Formula & Symmetry & Theory & Cl-site bond distance averaged over the first neighbor shell [Å] \\
\hline
Au1 Cl4 Sc1 & C2/m, No. 12 & PBE+D3(BJ) & 2.550 \\
As3 Cd2 Cl3 Si2 & Cm, No. 8 & rev-vdW-DF2 & 2.627 \\